{"formula": "FeIr2Rh intermetallic", "sg": "I4/mmm, #139", "case": "(100) facet, slab thickness = 5.7 Å", "xc": "r2SCAN", "density of states within about 0.2 eV of the Fermi energy [states/eV per atom]": 1.118, "spin polarisation in the vicinity of the Fermi level [%]": -15.61, "max. atomic spin moment m_s [Bohr magnetons]": 3.395}